compound & system & theory & remark & dissociation barrier of adsorbed CH$_4$ (MLIP, on MLIP-relaxed structures) [eV] & transition-state energy for CH$_4$ dissociation (MLIP energies and geometries) [eV] & co-adsorption energy of neighbouring CH$_4$ fragments from a machine-learning interatomic potential at its own optimised geometries [eV] \\
\hline
cubic V$_3$Si & (100)-oriented surface & PET-MAD, on structures that it relaxed and DFT didn't & on (100), next to V & 0.35 & -0.13 & -1.04 \\